Crystal, Space group, System, Theory, Remark, Result
Ta2W2CN3, P3m1, "Se_{N} defect (next to 6 W), 1-in-12 replacement", PBEsol, -, substitution energy 4.76 eV
(001)-oriented InSe surface, Pnnm, 10.3 Å thick, MACE-MPA-0+D3(BJ) (machine-learned potential), -, E_surf 0.59 J m⁻²
CsTlClI, P4mm, -, PBEsol, -, lattice parameter a 4.838 angstrom; cell length c 7.569 angstrom; density 4.684 g/cc; mean nearest-neighbor separation 3.182 angstrom; shortest interatomic distance 2.916 angstrom
(110)-oriented NiO surface, Fm-3m, 4.4 Å thick, MACE-MPA-0 (machine-learned potential), not the ground state, E_surf 2.05 J m⁻²